IGZO (InGaZnO4) in P2/m, nearest-neighbor V_In–Hf_In pair, Ga and Zn ordered in rows, charge -1, spin 1/2, on the In site with 6 O at a mean 2.19 Å and the In site with 6 O at a mean 2.19 Å, about C1 symmetry, nucleus: In with 6 O at 2.10 to 2.26 Å, 2.23 Å from the atom with the most spin
functional: HSE06
NQCC of ¹¹⁵In: 160 MHz
η: 0.50
N↑ − N↓ in the atom's Voronoi cell: -0.005 electrons
PAW-sphere s spin population of the atom: -0.003 electrons
p contribution to the site's PAW-sphere spin magnetisation: -0.005 electrons

bixbyite indium(III) oxide, nearest-neighbor V_In–Mg_In pair, charge 0, spin 1, on the In site with 6 O at a mean 2.18 Å and the In site with 6 O at a mean 2.19 Å, about C1 symmetry, nucleus: In with 5 O at 2.09 to 2.16 Å, 2.97 Å from the atom with the most spin
functional: DD-PBE0 on HSE06 geometries
NQCC of ¹¹⁵In: 324 MHz
N↑ − N↓ in the atom's Voronoi cell: 0.001 electrons